When Al2 Au3 Cu2 (space group C2/m, monoclinic) is calculated with r²SCAN, the abs(CQ) for Al is 2.20 MHz and the highest-frequency Al NQR line is 0.652 MHz.
We ran r²SCAN+rVV10 on Hg2 I1 Rb1 (space group Cmcm, orthorhombic) and found that its abs(CQ) for I is 9.28 MHz and its highest-frequency I NQR line is 2.63 MHz.
When Br3 Rh1 Te6 (space group R-3c, rhombohedral) is calculated with r²SCAN+rVV10, the abs(CQ) for Br is 159 MHz and the highest-frequency Br NQR line is 80.4 MHz.
We ran r²SCAN+rVV10 on Br4 I2 K2 Se1 (space group I4/m, tetragonal) and found that its abs(CQ) for Br is 354 MHz and its highest-frequency Br NQR line is 177 MHz.